Computed values

Calculations on HfPdSi (Pnma, orthorhombic) with DFT (r2SCAN) yield an E_f of -1.0 eV per atom.